We ran evGW@r²SCAN on γ-Li3PS4 and found that its calculated largest energy gap near the Fermi level is 5.536 eV and its calculated E_LUMO − E_HOMO is 5.536 eV.

When neutral Si on the Au site (8-fold site) in CaAu6Si2 in P4/mmm (36-atom cell, from the pure elements) is calculated with HSE06 hybrid DFT (remark: doubtful: it includes the strain energy of another functional's geometry), the defect formation energy is 0.78 eV.

We ran r2SCAN meta-GGA on the HfZr2 (10-10) surface in P6/mmm (12.9 Å film) and found that its mean nearest-neighbour distance is 2.934 Å, its separation of the film's two opposite outermost atomic planes is 11.47 Å and its shortest nearest-neighbor distance is 2.837 Å.

When ordered Cs0.75Na0.25Te in Immm is calculated with r²SCAN+D3(BJ), the hole effective mass (harmonic mean over directions) is 0.977 m₀.

We ran OFR2 on the LaRhSi2 (100) surface in P21/m (8.8 Å film) (remark: doubtful: it includes the strain energy of another functional's geometry) and found that its surface energy γ is 1.34 J/m2.

We ran DFT (PBEsol) on P substituting for C in PbCO2Cl in C2/m (1 in 8) (remark: doubtful: the cell's symmetry or starting geometry may have kept it from a lower structure) and found that its calculated largest energy gap near the Fermi level is 1.891 eV and its calculated E_LUMO − E_HOMO is 0.341 eV.

We ran r²SCAN+SOC on YPt2Al in R-3m and found that its density of states within about 0.4 eV of the Fermi energy is 0.446 states/eV per atom.

We ran DFT (PBEsol) on a neutral missing Si atom (site 2 of 2) in SnGeSi2O8 in P2 (24-atom cell) and found that its calculated largest energy gap near the Fermi level is 2.508 eV and its calculated E_LUMO − E_HOMO is 0.000 eV.

When Tl2CSe3 in C2/c is calculated with mBEEF (remark: doubtful: it includes the strain energy of another functional's geometry), the formation energy per atom is 0.05 eV per atom.

We ran MS-PBEl on a Co dopant on an Al site in MnAl12 in Im-3 (4.17% Co) and found that its density of states within about 0.4 eV of the Fermi energy is 0.439 states/eV per atom.

When neutral F in an interstitial position in GaB2As2Sb in Cm (30-atom cell) is calculated with r²SCAN+SOC (remark: doubtful: the average over energy may be far from the value at the Fermi level itself, and can even change the other way), the density of states within about 0.4 eV of the Fermi energy is 0.078 states/eV per atom.

We ran DFT (PBEsol) on the CuAl5 (110) surface in Pmmm (9.0 Å film) and found that its surface energy γ is 0.97 J/m2.

When the TlHClBr (010) surface in Cm (12.5 Å film) is calculated with r2SCAN meta-GGA (remark: doubtful: it includes the strain energy of another functional's geometry), the surface energy γ is 0.06 J/m2.

We ran r2SCAN meta-GGA on the MgHg3S3Se (11-20) surface in R3m (4.2 Å film) and found that its electron affinity (EA) is 4.02 eV.

When the V4AuAlC2 (11-20) surface in P-6m2 (7.2 Å film) is calculated with r²SCAN+SOC, the density of states within about 0.2 eV of the Fermi energy is 0.749 states/eV per atom.

When a neutral Al vacancy (5-fold site) in La2AuZn4Al3 in P-4m2 (30-atom cell, from the pure elements) is calculated with r²SCAN+SOC (remark: doubtful: it includes the strain energy of another functional's geometry), the defect formation energy is 1.57 eV.

When the RuCoNi2 (11-20) surface in P-6m2 (3.8 Å film) is calculated with HSE06 hybrid DFT (remark: doubtful: the run may have ended in a false, metastable or unconverged electronic or spin state), the workfunction is 4.23 eV.

When a Sb dopant on an O site in AgNCO in P21/m (1 in 8) is calculated with DFT-LDA (remark: doubtful: differences from other cells or methods may come from unequal k-meshes, smearings or other settings), the maximum site-projected spin moment is 0.419 μB.

When a neutral missing Pt atom (next to 8 Pt and 4 Ti) in TiPt6Ga in P4/mmm (32-atom cell) is calculated with DFT (PBEsol), the density of states within about 0.4 eV of the Fermi energy is 0.476 states/eV per atom.

We ran DFT (PBEsol) on the AgTeI (100) surface in C2/m (10.9 Å film) and found that its E_vac − E_VBM is 5.24 eV.

We ran DFT-LDA on a 2D slab of CoSbS3 in C2/m (1 layer) and found that its electron affinity (EA) is 5.08 eV.

We ran HSE06 hybrid DFT on Ca6Si2O in P21/c and found that its cell length a is 6.781 Å, its unit-cell parameter b is 6.912 Å and its unit cell dimension c is 11.77 Å.

We ran HSE06 hybrid DFT on P substituting for N (next to 6 Zr) in HfZr3N4 in P4/mmm (1 in 16) and found that its substitution energy E_sub is 3.23 eV.

We ran r2SCAN meta-GGA on the PtAg2Cu4 (11-20) surface in R3m (6.8 Å film) and found that its surface energy γ is 1.46 J/m2.

When a sheet of Nb3WSe8 in Cm (1 layer) is calculated with r²SCAN+D3(BJ), the calculated electronic band gap is 0.00 eV.

When ordered Ge0.625Si0.375 in Amm2 is calculated with GW (G₀W₀@r²SCAN), the calculated largest energy gap near the Fermi level is 0.803 eV and the calculated E_LUMO − E_HOMO is 0.803 eV.

We ran HSE06 hybrid DFT on a neutral missing K atom in KScSeTe in R3m (28-atom cell) and found that its calculated largest energy gap near the Fermi level is 1.676 eV and its calculated E_LUMO − E_HOMO is 0.000 eV.

When a Hf dopant on a Sn site in Sr2SnO4 in P42/ncm (1 in 4) is calculated with r2SCAN meta-GGA, the cell length a is 5.779 Å, the unit cell dimension c is 12.54 Å, the average distance from the impurity site to the 6 nearest atoms is 2.068 Å and the ΔV/V (per-atom volumes) is 0.514 %.

When the CdO (100) surface in I4/mcm (7.6 Å film) is calculated with DFT (PBEsol), the E_vac − E_VBM is 5.07 eV.

We ran r2SCAN meta-GGA on Sc substituting for Fe (next to 4 Al and 4 Fe) in Fe3Al in Fm-3m (1 in 24) and found that its density of states within about 0.4 eV of the Fermi energy is 0.692 states/eV per atom, its spin polarization P close to the Fermi level is -49.90 %, its total spin moment ms of the cell is 56.1 μB and its maximum site-projected spin moment is 2.789 μB.

We ran r2SCAN meta-GGA on the (11-20) surface of HfTaCN in P3m1 (4.6 Å film) and found that its surface energy γ is 3.20 J/m2.

We ran HSE06 hybrid DFT on an Ag dopant on a Hf site in Hf2Si in I4/mcm (1 in 16) (remark: doubtful: it includes the strain energy of another functional's geometry) and found that its substitution energy E_sub is 2.77 eV.